First-principles data

C3H5LiO4 (P21/c); r2SCAN+rVV10; hole mass mh at 25 degrees from [101]: 1.7 m₀; hole effective mass along [010]: 13 m₀
NaNb₂PS₁₀ (C2/c); r2SCAN+rVV10; effective mass of holes in the c direction: 3.4 m₀; hole effective mass along [010]: 12 m₀; hole effective mass along a*: 21 m₀